{"formula": "GaN (gallium nitride)", "case": "Al_Ga-N_i associate", "xc": "r2SCAN meta-GGA", "binding energy (positive if they attract) (Al_Ga(0) + N_i(+3) → Al_Ga–N_i(+3)) [eV]": 0.18, "binding energy (positive if they attract) (Al_Ga(0) + N_i(+2) → Al_Ga–N_i(+2)) [eV]": -0.01, "binding energy (positive if they attract) (Al_Ga(0) + N_i(+1) → Al_Ga–N_i(+1)) [eV]": 0.07, "binding energy (positive if they attract) (Al_Ga(0) + N_i(0) → Al_Ga–N_i(0)) [eV]": 0.15, "binding energy (positive if they attract) (Al_Ga(0) + N_i(-1) → Al_Ga–N_i(-1)) [eV]": 0.33}
{"formula": "BaC2O4·2H2O", "sg": "P2_1/c", "case": "V_C⁰ center, lattice site 4e, (x, y, z) = (0.21, 0.7, 0.42), at the C-rich chemical potential", "xc": "r2SCAN+rVV10", "unrelaxed formation energy [eV]": 8.89, "change of net moment [μB]": 0.0}